DFT results

## Sc3Hf2Al3 (space group Immm)
DFT-r2SCAN results
mean interband ε2 from 800 to 2500 nm: 30

## AlMgRu (space group No. 107)
DFT-r2SCAN results
theoretical band gap: 0.0 eV

## Mg3Ge2 (space group P43212)
DFT-r2SCAN results
states at the Fermi level per eV per atom of its element (Ge 4s): 0.039
states at the Fermi level per eV per atom of its element (Ge 4p): 0.31

## Na₈O₁₈Si₇ (space group No. 166)
DFT-r2SCAN results
shear modulus: 71.7 GPa
Young's modulus: 182 GPa
Poisson ratio: 0.27
density: 3.02 g/cm³
hydrostatic bulk modulus: 131 GPa
universal anisotropy index: 0.13

## Nb₂NiSe₄Te₂ (space group No. 12)
r2SCAN+rVV10 results
band centre from the Fermi level (filled shells, Te 5p): -3.00 eV
electrons per atom (filled shells, Se 4p): 4.3
band centre from the Fermi level (filled shells, Se 4p): -3.21 eV

## At₂Fr (space group No. 12)
r2SCAN+rVV10 results
hole mass (along [101]): 0.068 m_e
hole mass (along b): 25 m_e

## Ti6NiPd5 (space group C2/m)
DFT-r2SCAN results
field gradient Vzz (Ni): -1.41 ×10²¹ V/m²
field gradient's asymmetry (Ni): 0.13
quadrupole coupling size (Ni): 5.50 MHz
highest NQR line (Ni): 2.76 MHz

## Cu₃LaZn₂ (space group No. 65)
DFT-r2SCAN results
width of hyperbolic range: 0.00 eV
mean interband ε2 from 800 to 2500 nm: 51

## CrCsO₈Se₂ (space group No. 147)
DFT-r2SCAN results
hole mass (in the ab plane): 12 m_e

## InMg₂Sn₂Sr (space group No. 164)
DFT-r2SCAN results
interband ε2 (3 eV): 15
interband ε2 (5 eV): 4.5

## BaCaO₄ (space group No. 2)
DFT-r2SCAN results
elastic constant (C45): -4.1 GPa
elastic constant (C46): -3.5 GPa
elastic constant (C56): -3.3 GPa

## Cs2Ca(TeO3)2 (space group R-3m)
DFT-r2SCAN results
formation energy: -1.8 eV per atom